Computed values

| Formula | Symmetry | Case | Theory | Remark | Result |
|---|---|---|---|---|---|
| W | Im-3m | ordered alloy with Ti on 1 of 16 W sites, neutral W15Ti cell of symmetry Pm-3m, in tension along [100], other stresses relaxed | r2SCAN | - | [010] lateral strain at a longitudinal tensile strain of 15% -4.2 %; [010] lateral strain at a longitudinal tensile strain of 16.4% -4.7 %; [010] lateral strain at a longitudinal tensile strain of 17.5% -5.0 %; [010] lateral strain at a longitudinal tensile strain of 18.8% -5.5 %; [010] lateral strain at a longitudinal tensile strain of 20% -6.0 % |
| GeTe | R3m | polar rhombohedral structure, in compression along [0001], other stresses relaxed | r2SCAN | past the first instability in r2SCAN | lateral strain ε_lat normal to the plane containing the load axis and [2-1-10] at 20% longitudinal compressive strain 6.0 %; lateral strain ε_lat normal to the plane containing the load axis and [2-1-10] at 22% longitudinal compressive strain 6.9 %; lateral strain ε_lat normal to the plane containing the load axis and [2-1-10] at 24% longitudinal compressive strain 7.8 %; lateral strain ε_lat normal to the plane containing the load axis and [2-1-10] at 26% longitudinal compressive strain 8.8 %; lateral strain ε_lat normal to the plane containing the load axis and [2-1-10] at 28% longitudinal compressive strain 9.8 %; lateral strain ε_lat normal to the plane containing the load axis and [2-1-10] at 30% longitudinal compressive strain 10.9 % |